a learned potential, on a structure that the potential relaxed and DFT didn't gives AgPd₆GdGe (F4̄3m) an equilibrium volume V0 from ML force field relaxation only (no DFT relaxation) of 16.98 A^3/atom, a formation energy from a machine-learning potential on its own relaxed structure without DFT relaxation of -0.458 eV/atom and a ΔE_MLIP vs. competing phases (MLIP-relaxed, not DFT-relaxed) of 160 meV atom⁻¹.

a learned potential, on a structure that the potential relaxed and DFT didn't gives RhIr3S6 (R3) an equilibrium volume V0 from ML force field relaxation only (no DFT relaxation) of 16.04 A^3/atom, a formation energy from a machine-learning potential on its own relaxed structure without DFT relaxation of -0.490 eV/atom and a ΔE_MLIP vs. competing phases (MLIP-relaxed, not DFT-relaxed) of 14 meV atom⁻¹.

a learned potential, on a structure that the potential relaxed and DFT didn't gives CoLiN (P2₁/c) an equilibrium volume V0 from ML force field relaxation only (no DFT relaxation) of 10.18 A^3/atom, a formation energy from a machine-learning potential on its own relaxed structure without DFT relaxation of -0.221 eV/atom and a ΔE_MLIP vs. competing phases (MLIP-relaxed, not DFT-relaxed) of 6 meV atom⁻¹.

a learned potential, on a structure that the potential relaxed and DFT didn't gives MnTiSb (P6₃mc) an equilibrium volume V0 from ML force field relaxation only (no DFT relaxation) of 18.18 A^3/atom, a formation energy from a machine-learning potential on its own relaxed structure without DFT relaxation of -0.206 eV/atom and a ΔE_MLIP vs. competing phases (MLIP-relaxed, not DFT-relaxed) of 169 meV atom⁻¹.